Computed values

Compound	Case	Method	Remark	¹⁷O quadrupolar coupling constant C_Q [MHz]
amorphous Ga-Zn oxide (Ga:Zn = 1:2)	O atom (bonded to 1 Ga and 2 Zn at 1.81 to 1.97 Å), defect-free, quenched sample 4	LAK on r²SCAN geometries	such values missed their lab check; a learned potential made the glass	4.77